{"formula": "C interstitial defect near the interface between SiO2 and the underlying Si3N4", "case": "1.3 Å into the amorphous SiO2 from interface 2, bonded to 1 N + 1 O + 1 Si at charge +2, bonded to 1 O + 2 Si at charge -2", "xc": "HISS", "remark": "one site in one model; shallow levels aren't counted; the defect moves or rebonds away from this site; its depth differs with its charge", "stable charge with the Fermi level at the VBM of amorphous Si3N4 [e]": 2, "stable charge with the Fermi level at the CBM of amorphous Si3N4 [e]": -2}